DFT results

NbVO4 in Pmc21 was studied in HSE06 hybrid DFT (remark: doubtful: it includes the strain energy of another functional's geometry), where its mixing energy relative to VO2 and NbO2 in the Pnma structure equals -226.0 meV per atom.